Calculated properties

Task: estimate the DFT-PBE result for the (101̄0) surface of magnesium calcium oxide (MgCaO₂) (R3̄m) (3.7 Å film).
Answer: VBM depth below vacuum 4.0 eV

Task: estimate the PET-MAD-S 1.6 (machine-learned potential) result for the MnP-type platinum monogermanide(001) surface (9.1 Å film).
Answer: surface formation energy 1.1 J m⁻²

Task: estimate the r²SCAN+D3(BJ) result for vanadium substituting for zirconium in zirconium tin sulfide (ZrSnS₄) (P3̄m1) (1 in 4).
Answer: a-axis lattice constant 3.626 Å, c 11.71 Å, average distance from the dopant site to its 6 nearest neighbors 2.432 Å and lattice volume change on a per-atom basis -2.647 %

Task: estimate the hybrid DFT (HSE06) result for neutral interstitial zinc in Zn₆STe₅ (P4̄m2) (24-atom cell) (remark: doubtful).
Answer: net μ_spin per cell 0.208 μB and maximum spin magnetic moment on a single atom 0.018 μB

Task: estimate the PET-OMat-S (machine-learned potential) result for RbKBa6 (P-6m2).
Answer: cell volume per atom 69 Å3/atom

Task: estimate the SCAN result for delta-molybdenum mononitride (P6₃mc).
Answer: density of states within about 0.4 eV of the Fermi energy 0.374 states/eV per atom

Task: estimate the DFT-PBE result for silver zinc tin oxide (Ag₂ZnSnO₄) (C2/m).
Answer: Debye temperature from elastic constants 300.2 K

Task: estimate the HSE06@PBE result for the (100) surface of hafnium tin oxide (HfSnO₄) (Cmmm) (10.1 Å film).
Answer: E_vac − E_CBM 5.5 eV